CH3CH2OH adsorbed on Ir(111) precovered with 3.1 acac per nm², 1.61 nm² cell, acac: acetylacetonate | rev-vdW-DF2 (remark: the layer has a lower arrangement that the search missed; the search may have missed a lower arrangement of the layer) | d_min(O–Ir), adsorbate O to surface Ir 2.25 Å | maximum C–H bond distance in the adsorbate 1.11 Å | C–C bond distance in the adsorbate 1.51 Å | C-O bond length of the adsorbed species 1.45 Å | O-H bond length of the adsorbed species 1.00 Å